First-principles data

An O atom (bonded to 2 In and 1 Ga at 1.83 to 2.13 Å) in low-density a-InGaZnO4 (ρ = 5.53 g/cm³) (no defects, quench #2) was studied in LAK on r2SCAN geometries (remark: such values missed their lab check; a learned potential made the glass), where its nuclear quadrupole coupling constant C_Q of ¹⁷O equals 3.99 MHz.
the reaction O2* → 2 O* on Ru(0001) precovered with 1.3 dmbd per nm² (1.59 nm² cell, dmbd: 2,3-dimethylbutadiene) was studied in optB88-vdW//rev-vdW-DF2 (remark: the same calculation in rev-vdW-DF2 missed its lab check on clean surfaces' barriers; any barrier to entering the layer is left out), where its TS energy vs. gas-phase reactant equals -2.36 eV.
Tetrakis(dimethylamido)hafnium adsorbed on a full inhibitor layer of chlorotrimethylsilane (bound by SiMe3Cl + H* → SiC3H9* + HCl; 2.5 per nm²) on amorphous HfO2 with 6.7 OH per nm² (1.19 nm² cell) was studied in r2SCAN+rVV10 (remark: one patch of a glass that a learned potential made), where its closest approach of the molecule's H to any surface Hf atom equals 3.12 Å, its Hf height of the precursor above the pristine layer's top heavy atom equals 0.7 Å and its Bader net charge of the adsorbate equals 0.01 e.
Within ωB97M-V/SMD//B3LYP-D4 with no outer waters, the aqueous equilibrium [Ag(H2O)5]⁺ + I⁻ ⇌ [AgI(H2O)] + 4 H2O (remark: this method missed its lab check; the method's mean absolute error on like measurements is 8.1 log units; a structure keeps a stray imaginary mode) is found to have a log10 K_assoc at T = 25 °C of 13.4 and a ΔG° of reaction at 25 °C of -76.7 kJ mol⁻¹.
Within DFT-r2SCAN, an O atom (bonded to 2 In, 1 Ga and 1 Zn; 2.83 Å from the defect) at an O vacancy holding two H (charge +2; as one H on metal and a hydroxyl; the missing O was bonded to 2 In and 1 Zn; nearest metals In at 1.9 Å, Zn at 2.3 Å, In at 2.6 Å, Ga at 2.9 Å and Ga at 3.3 Å) in In-Ga-Zn oxide (amorphous, 3:2:1 metal atomic ratio) (remark: such values missed their lab check; a learned potential made the glass) is found to have a nuclear quadrupole coupling constant C_Q of ¹⁷O of 2.19 MHz and a ηQ of 0.60.
Within LAK + a wind-force scattering model, the Sb solute–vacancy exchange jump into a neighboring W site of cubic W (Im-3m, no. 229) (jump vector (0.5, 0.5, 0.5) in fractional coordinates, jump length 2.74 Å) (remark: the same calculation in r2SCAN missed its lab check; its sign is often wrong in transition metals) is found to have an electromigration wind-force coefficient K, Z*_wind × ρ, with j parallel to the jump vector (negative = force in the direction of electron flow) of 49 μΩ cm.
The etch step (*O)2SiF2 + H(g) → (*O)SiF2• + *OH (H• breaking the Si-O back bond, from the O side; once the site has reacted with 1 HF) on OH-functionalized amorphous SiO2 at 4.1 OH/nm² (initial bond lengths of one Si at the site: Si–F 1.57, 1.58 Å and Si–O 1.60, 1.61 Å, 1.61 Å bond cleaved, 1.45 nm² cell) was studied in transition-state theory on rev-vdW-DF2//r2SCAN+rVV10 (remark: r2SCAN+rVV10 missed its lab check on barriers; a lower path may exist; one patch of a glass that a learned potential made; one site of one small amorphous model; semilocal DFT tends to lower or remove radicals' barriers; the surface is metastable, as it has a lower form), where its log10 reaction rate (s⁻¹ per free site, from gas, 1 Torr, 25 °C) equals -15.3, its log10 reaction rate (s⁻¹ per free site, from gas, 1 Torr, 250 °C) equals -6.6 and its log10 reaction rate (s⁻¹ per free site, from gas, 1 Torr, 600 °C) equals -1.9.
Within transition-state theory on r2SCAN+rVV10, HfCl4 adsorbed on a full inhibitor layer of pyridine (bound by pyridine + H* → C5H6N*; 1.4 per nm²), less one molecule per cell, on a-TiO2 with an OH site density of 4.1 sites/nm² (1.46 nm² of surface per supercell) (remark: not checked against measurements; one patch of a glass that a learned potential made; with estimated vibrations) is found to have an Arrhenius Ea for molecular desorption at 250 °C of 2.40 eV, a log10 of the pre-exponential factor for molecular desorption in s⁻¹ at 250 °C of 18.1, a log10 of the molecular desorption rate constant in s⁻¹ at 150 °C of -10.5, a log10 of the molecular desorption rate constant in s⁻¹ at 250 °C of -5.0 and a log10 of the molecular desorption rate constant in s⁻¹ at 350 °C of -1.3.